Calculations on SbPOF₈ in P2₁/c, monoclinic with r2SCAN+rVV10 yield a 5s-projected electron count per Sb site in the occupied bands of 0.6, an occupied Sb 5s band centre relative to the VBM of -6.78 eV, a 5p-projected electron count per Sb site in the occupied bands of 0.8, an occupied Sb 5p band centre relative to the VBM of -3.56 eV, a 3p-projected electron count per P site in the occupied bands of 0.9 and an occupied P 3p band centre relative to the VBM of -5.75 eV.
Calculations on Ag₄SF in P1̄, triclinic with r2SCAN + SOC yield a r2SCAN band gap with spin-orbit coupling of 0.16 eV.
With r2SCAN, we obtain for AcAgSe₂O₆ in R3̄, rhombohedral a hole effective mass mh* in the (001) plane of 8.1 m_e and a hole effective mass along the c axis of 9.6 m_e.
Calculations on ScAmB₂O₆ in R3̄, rhombohedral with r2SCAN yield a hole effective density of states (Nv) at 300 K of 2.8e+20 cm⁻³, an energy separation to the next valence band of the same spin of 0.06 eV and an energy separation between the spin-up and spin-down valence-band maxima of 2.05 eV.
Calculations on Al₁₀Fe₂Ca in Cmcm, orthorhombic with r2SCAN yield a closest Fe–Al contact distance of 2.51 Å, a distance between nearest aluminum atoms of 2.55 Å and a closest Ca–Al contact distance of 3.09 Å.
Calculations on Fe₅Sb₄ in Imm2, orthorhombic with r2SCAN yield a volume magnetization μ0M of 0.89 T and a spin polarisation at the Fermi level of 27 %.
Calculations on BeCs₂GeO₄ in Fddd, orthorhombic with r2SCAN yield an a-axis hole effective mass of 2.4 m_e and a hole eff. mass (b direction) of 12 m_e.
Calculations on V₃Ba₂O₉ in P2₁, monoclinic with r2SCAN+U yield a conduction-band effective mass of 4.20 m_e.
With r2SCAN, we obtain for ZnVTi in P2₁/m, monoclinic an incompressibility of 112 GPa.
Calculations on BiScP₂O₈ in P3̄m1, trigonal with r2SCAN shifted to the HSE06 gap + SOC yield a static index of refraction (electronic only) of 1.90, an electronic dielectric constant of 3.61, a n at 589 nm of 1.95, a birefringence in the long-wavelength limit of 0.045, a Δn at 589 nm of 0.040 and an Abbe coefficient of 26.
Calculations on ZnRh₆Fe₅ in Immm, orthorhombic with r2SCAN yield a ΔHf of -0.30 eV atom⁻¹.
With r2SCAN, we obtain for Co₁₂Er₂P₇ in P6̄, hexagonal a ρλ product along the least favorable axis of 69.1 ×10⁻¹⁶ Ω m² and a current spin polarization of 39 %.